With GGA-PBEsol, we obtain for tetragonal Fe2SeO6 in P42/mnm, no. 136 (remark: not the ground state) a mean density of states in a window of roughly ±0.4 eV centred on EF of 0.501 states/eV per atom, a spin polarization ratio near the Fermi energy of -49.45 % and a highest spin moment of any atom of 1.213 Bohr magnetons.

Calculations on tetragonal MoGeSi(110) surface in I4mm, no. 107 (7.0 Å slab) with GGA-PBE yield a nearest-neighbor distance averaged over all atoms of 2.581 Å, a distance between the top and bottom atomic planes of the slab of 4.909 Å and a smallest interatomic separation of 2.526 Å.

Calculations on Ca substituting for Sc in ScIn3O6 in R3 (1 in 4) with r²SCAN yield a computed maximum bandgap in the neighbourhood of the Fermi energy of 2.620 eV and a computed ε(lowest unoccupied) − ε(highest occupied) of 0.000 eV.

Calculations on alpha-lithium oxide(111) surface (13.2 Å slab) with r²SCAN yield a surface energy of 0.66 J/m2.